First-principles data

InCsBr₂ (space group #15)
functional: HISS
calculated smallest direct gap: 3.155 eV